r2SCAN+rVV10 gives cesium tetrabromothallate (CsTlBr4) (P2_12_12_1, orthorhombic) an average phonon frequency of the Cs atoms of 47 cm-1, an average phonon frequency of the Tl atoms of 83 cm-1 and an average phonon frequency of the Br atoms of 91 cm-1.